HSE06 hybrid DFT predicts that tungsten ad-atom on a single freestanding sheet of 2H-phase MoS2 (remark: the same atoms are lower as another defect; such sites, shapes and spins missed their lab check) has a nearest-neighbor distance of the W atom (to S) in the -1 charge state of 2.29 angstrom and a Bader charge on W (q = -1) of 0.97 e.